Simulation summary

When Mo(CH₂CHCH₂)* + O* -> Mo(CH₂CCH₂)* + OH* on Mo (111) is calculated with rev-vdW-DF2, the C-H separation at the saddle point for the dissociating bond is 1.37 angstrom, the H–O distance in the transition state, forming bond is 1.26 angstrom, the TS imaginary mode frequency with a frozen slab (absolute value) is 1292 1/cm, the q_Bader(ads) at the TS is -1.26 e and the ZPE correction to E_a,fwd is -0.17 eV.
When an S vacancy near the interface of amorphous HfO₂ on single-layer MoS₂ (in monolayer MoS₂, 1.5 Å from interface 2, coordinated by 3 Mo) is calculated with TASK (remark: one site in one model; one charge is only metastable; a broken-symmetry spin state; the same calculation in HSE06 missed its lab check), the -1/-2 transition energy above the valence-band top of single-layer MoS₂ is 1.97 eV.
When Ti substituting for Al (Ti_Al) in ZrAl₃ (I4/mmm) (Al 4d site, D0_23 structure) is calculated with LAK + defect scattering theory (remark: not checked against measurements), the orientationally averaged specific residual resistivity (dilute limit) is 37.3 μΩ cm per at.%.
When the gas-phase dissociative electron attachment e⁻ + SnCl2(NMe2)2 → SnCl2(NMe2)⁻ + NMe2 is calculated with B2GP-PLYP-D3(BJ)//ωB97X-D3(BJ) (remark: not checked against measurements), the reaction threshold energy from thermochemistry at 0 K is -0.95 eV.
When CH₂CHC(C)O* + O* -> CHCHC(C)O* + OH* on Ru (101̄5) is calculated with harmonic transition-state theory on r2SCAN+rVV10//rev-vdW-DF2 (remark: the same calculation in rev-vdW-DF2 missed its lab check on barriers), the log10 of the forward rate constant in s⁻¹ at 200 °C, per site at unit coverages is -5.1, the log10 of the forward rate constant in s⁻¹ at 300 °C, per site at unit coverages is -2.0, the log10 of the forward rate constant in s⁻¹ at 400 °C, per site at unit coverages is 0.3 and the log10(k_rev/s⁻¹) at 300 °C, per site at unit coverages is 1.0.
We ran r2SCAN+rVV10 on ZrO₂ with the monoclinic P21/c structure and 6.25% cationic substitution by Ge (in-plane lattice fixed to the polar phase's (001) plane at +3% biaxial strain, most stable orientation of this phase, one Zr₃₀Ge₂O₆₄ special quasirandom structure) (remark: not checked against measurements) and found that its average low-frequency dielectric constant at constant strain is 19.8, its ε_zz(0) at fixed strain, z along the film normal, long and twofold axes perpendicular to z is 21.7, its average high-frequency dielectric constant ε_∞ is 4.82, its lowest principal static dielectric constant at constant strain is 16.9, its intermediate principal value of the clamped static dielectric tensor is 20.8 and its largest principal low-frequency dielectric constant, clamped (fixed strain) is 21.8.
When a Cl atom (in Cl3Hf; bonded to Hf, and to Zn of the surface; one of 2 alike) of the adsorbed product of the step O-H* + HfCl4 → O-HfCl3* + HCl on hydroxyl-terminated wurtzite ZnO(0001) with bridging OH at a surface density of 5.6 nm⁻² (adsorption density 0.92 nm⁻²) is calculated with PBEsol ΔSCF on r2SCAN+rVV10 geometries (remark: not checked against measurements; the slab has an unscreened polarization field; the product may have lower forms), the Cl 2p3/2 binding energy shift relative to Cl bonded to Hf in gas-phase HfCl₄ is -4.15 eV.
When a vacancy on the Be sublattice (V_Be) in wurtzite BeO (P6₃mc) (charge -2, atom: O with 3 Be at 1.54 to 1.55 Å, 1.8 Å from the defect) is calculated with PBEsol ΔSCF on r2SCAN geometries (remark: such values missed their lab check), the E_B(O 1s) − E_B(O 1s, perfect crystal) is -2.73 eV.
We ran r2SCAN ΔSCF on r2SCAN+rVV10 geometries on a surface Co atom (bonded to 9 Co, and to Al of the adsorbate; level with the adsorbate-free surface's top heavy atom; one of 3 alike) beside reacted AlCl3 (split into AlCl (on Co) and 2 × Cl (on Co)) on bare Co(0001) (coverage 1.19 per nm²) (remark: its lab check passed, but had no case like this; its calibration, in a metal, may not carry over; other products may be lower; about the mean of a spin-split line) and found that its BE(Co 2p3/2) relative to the Fermi edge with single-line experimental calibration is 778.39 eV.
We ran r2SCAN+rVV10 on an Al atom (in C4H10AlO; bonded to O and C, and to 2 O of the surface) of the adsorbed product of the step O-H* + AlMe2(OiPr) → O-AlMe(OiPr)* + CH4 on hydroxylated α-Al₂O₃(0001) surface with 15.3 bridging OH groups per nm² (adsorption density 0.73 nm⁻²) (remark: the product may have lower forms) and found that its length of the Al–O bond is 1.80 angstrom, its length of the Al–C bond is 1.97 angstrom, its shortest adsorbate–surface Al–O distance is 1.77 angstrom, its d_max(Al–O) to the surface is 1.90 angstrom and its vertical position with respect to the top non-H surface atom prior to adsorption is 1.3 angstrom.
We ran r2SCAN+rVV10 on the reaction N-H* + PH2(tBu) → N-PH(tBu)* + H2 (PH2(tBu) = (tert-butyl)phosphine) on amorphous Si₂N₂O surface model with NH₂, OH and NH groups at respective areal densities of 1.7, 3.4 and 3.4 nm⁻² (1.18 nm² surface unit cell) (remark: its edge-sharing tetrahedra may be unusually reactive; one patch of a glass that a learned potential made; the slab has a lower form) and found that its final-state (FS) bond length of the new P–N bond is 1.71 angstrom.
When the gas-phase reaction Ga(OtBu) → Ga(OH) + Me2C=CH2 is calculated with r2SCAN-D4//PBE0-D3(BJ) (remark: not checked against measurements), the ΔH^‡(298 K), single step is 231.9 kJ mol⁻¹.
We ran r2SCAN+rVV10 on layered hexagonal (held flat) AlN with Si on 12.5% of the cation sites and compensating vacancies on 4.17% of the cation sites (stress-free, one quasi-random Al40Si6N48 cell) (remark: not checked against measurements) and found that its a-axis lattice parameter is 3.261 angstrom and its cell parameter c is 4.134 angstrom.
When a two-atom system of uncharged Ba and Ir in free space (lowest electronic state found, positive when Ir carries the partial positive charge) is calculated with scalar-relativistic r2SCAN, the net electric dipole at a pair distance of 0.4 Å is -4.80 D, the net electric dipole at a pair distance of 0.45 Å is -4.11 D, the net electric dipole at a pair distance of 0.5 Å is -1.88 D, the net electric dipole at a pair distance of 0.6 Å is -2.42 D, the net electric dipole at a pair distance of 0.7 Å is -3.40 D and the net electric dipole at a pair distance of 0.8 Å is -0.55 D.
We ran B3LYP-D4/C-PCM on the hydrolytic cleavage of the Ge-Ge bond of Ge(OH)₃-GeH₃ in liquid water (cluster model for Ge) (model with 3 extra explicit waters, reacting associatively in pure water) (remark: this method missed its lab check; ωB97M-V's barriers for Ge and SiGe are far above those from measured etch rates) and found that its ΔG at 25 °C from the lower to the upper of the two points defining the ωB97M-V barrier is 159.3 kJ mol⁻¹.
We ran a collision-limit estimate on ωB97M(2)//PBE0-D3(BJ) on the gas-phase reaction [Pb(OEt)2]2 → 2 Pb(OEt)2 (remark: not checked against measurements) and found that its maximum possible log10 k∞ at 200 °C, k∞ in s⁻¹ is 0.4, its maximum possible log10 k∞ at 300 °C, k∞ in s⁻¹ is 3.7 and its maximum possible log10 k∞ at 400 °C, k∞ in s⁻¹ is 6.1.
We ran HSE06-D3(BJ) on r2SCAN+rVV10 geometries on an antiparallel bilayer of SnS2 on HfS2 in AbC CbA stacking (site letters run upward, cations lowercase and anions uppercase, layers constrained to equal in-plane lattice constants) (remark: not checked against measurements) and found that its Δφ (electrostatic potential in vacuum, above minus below) is 44.7 mV.
When a Cl atom (bonded to Mo, and to Ru of the surface; one of 4 alike) of intact adsorbed MoCl5 on RuAl(110) (clean surface) (adsorption density 1.00 nm⁻²) is calculated with RPBE ΔSCF on r2SCAN+rVV10 geometries (remark: not checked against measurements; at best metastable, as a reacted form is lower), the Cl 2p3/2 core-level shift (CLS) from Cl bound to H in gas-phase HCl after conversion to the vacuum scale by adding the adsorbate-free surface's work function is -4.44 eV.
We ran rev-vdW-DF2 on atomic O adlayer on Co/Si-terminated CoSi₂(110) (1.21 nm² surface supercell) (remark: the surface itself rearranges; lies above a mixture of thinner and denser layers in rev-vdW-DF2; may be far too high, as forms that rebuild the surface were set aside) and found that its work function Φ at 14.8 nm⁻² is 5.85 eV and its mean Bader charge per adsorbate at 14.8 per nm² is -1.55 e.
We ran LAK on YNi4B (P6/mmm) (r2SCAN structure) and found that its ballistic conductance per unit area across the (0001) plane is 0.628 ×10¹⁵ S/m², its ballistic conductance per unit area across the (101̄0) plane is 0.334 ×10¹⁵ S/m², its ballistic conductance per unit area across the (112̄0) plane is 0.337 ×10¹⁵ S/m² and its ballistic conductance per unit area across the (101̄1) plane is 0.482 ×10¹⁵ S/m².
We ran detailed balance with unit sticking on r2SCAN+rVV10//rev-vdW-DF2 on SiH3N(CH3)2 adsorbed on Si-terminated IrSi(011) (axes b < a < c) (remark: the same calculation in rev-vdW-DF2 missed its lab check on binding energies; a pose with a barely broken bond is lower; some starts fell apart, so it may be short-lived) and found that its log10(k_des/s⁻¹) at 200 °C is 0.1, its log10(k_des/s⁻¹) at 300 °C is 3.2 and its log10(k_des/s⁻¹) at 400 °C is 5.3.
We ran BEEF-vdW on rescaled rev-vdW-DF2 geometries on W in place of one Nb atom 2.2 Å below the Nb(110) surface (remark: the same calculation in rev-vdW-DF2 missed its lab check on pure metals) and found that its formation energy of substitutional W on the Nb site (referenced to the elemental solids) is -0.06 eV and its segregation energy E_seg with respect to the same type of site at a depth of 4.6 Å (negative if this site is favoured) is 0.04 eV.
We ran RPBE//rev-vdW-DF2 on SiH₃SiH₂SiH₂* → SiH₃SiH₂* + SiH₂* on the Si-terminated (101̄1) surface of hexagonal MoSi₂ (remark: a bond is so stretched that an adsorbate may be little more than its pieces; the saddle has no imaginary mode on a rigid slab; a lower path, on which other bonds change too, may exist; the barrier may be far too high, as the path may not begin at the reactant's lowest pose) and found that its E_a from the adsorbed reactant is 0.38 eV.
When a two-atom system of uncharged Ca and Ta in free space (zero of energy at infinitely separated atoms, lowest electronic state obtained) is calculated with scalar-relativistic r2SCAN (remark: not checked against measurements), the V(r = 0.3 Å) is 8334.2 eV, the V(r = 0.35 Å) is 5558.3 eV, the V(r = 0.4 Å) is 3814.8 eV, the V(r = 0.45 Å) is 2664.8 eV, the V(r = 0.5 Å) is 1905.4 eV and the V(r = 0.6 Å) is 1046.3 eV.